Within r2SCAN, Hg3Zn3SeS3Te2 (Cm) is found to have a conduction-band effective mass of 0.06 m_0.

Within PBEsol+D3(BJ), the (11-20) surface of ordered Mg0.5Hg0.25Zn0.25S (P3m1) (6.0 Å slab) is found to have a computed minimum vertical band gap of 2.486 eV.

L12 Pd3Cu was studied in SOGGA (remark: doubtful), where its average Fermi velocity equals 3.262 10⁵ m/s.

Within r2SCAN, the Sr-Pt-Al compound SrPtAl2 (R-3m) is found to have a heat of formation of -0.81 eV per atom.

The (010) surface of PtSeTe (P2_1/m) (7.8 Å slab) was studied in HSE06, where its density of states within about 0.2 eV of the Fermi energy equals 0.406 states/eV per atom.

Within r2SCAN, gold incorporated on the palladium sublattice (Au_Pd) (next to 8 Pd, 1 Ru and 5 Ti) in Ti-Ru-Pd compound Ti3RuPd4 (P4/mmm) (substituted fraction x = 1/16) is found to have a length of lattice vector a of 3.191 angstrom, a lattice constant c of 11.86 angstrom, an average nearest-neighbor distance at the 14-coordinate dopant site of 2.904 angstrom and a relative change in volume per atom of 0.477 %.

Within HSE06, O substituting for N (next to 6 Mo) in Ti2Mo6CN3 (C2) (1 in 9) is found to have a density of states within about 0.4 eV of the Fermi energy of 0.360 states/eV per atom.

Within HSE06, the Ta-Rh compound TaRh2 (Pnma) is found to have a computed energy band gap of 0.00 eV.